Simulation summary

compound	theory	remark	standard deviation over sites of the Fermi level, counted upwards from the conduction band minimum, at which the ion takes two electrons and parts into a neutral O vacancy and a distant ion (charge +1) [eV]
fluorine substituting for oxygen in amorphous indium gallium zinc oxide (In:Ga:Zn = 3:2:1)	DD-PBE0	a learned potential made the glass; not checked against measurements; some of the neutral vacancies are shallow in r2SCAN, and may ionise in a larger cell	0.16